DFT results

WMo3S8 (Imm2), -1% biaxial strain in the (010) plane | vdW-DF-C09 | hole effective mass (harmonic mean over directions): 0.730 m0
ScZr<sub>3</sub> (No. 221) | MACE-MPA-0 (machine-learned potential) | shear modulus (VRH average): 31.86 GPa | Young's modulus E in the Hill approximation: 83.30 GPa | single-crystal elastic constant C11: 91.35 GPa | single-crystal elastic constant C12: 62.30 GPa | single-crystal elastic constant C44: 53.52 GPa | ν<sub>H</sub>: 0.307